1. beta-Si3N4 in P63/m, Fe_i defect, defect conc. 1E20/cm3, q = +2, 4 unpaired e⁻, excl. free-carrier scattering: r2SCAN + T-matrix and Boltzmann transport (remark: this method missed its lab check on dopants that give free carriers; the defect's scattering is probably a little low; leaves out scattering by the defect's spin or reorientation; this method makes the pure crystal's conductivity far too high; rough, as an atom is too loosely held to be harmonic) lattice thermal conductivity at 300 K (perpendicular to c) 96.1 W/(m K), lattice thermal conductivity at 300 K (along c) 211 W/(m K)